Calculated properties

At the GGA-PBEsol level, tetragonal PtGa$_{2}$ (I4/mcm, no. 140) shows a density of states within about 0.2 eV of the Fermi level of 0.393 states/eV per atom.
According to optB88-vdW, trigonal ordered In$_{0.5}$Ga$_{0.5}$S (P-3m1, no. 164) has a lowest optical phonon at the zone centre (negative if imaginary) of 20.04 cm⁻¹.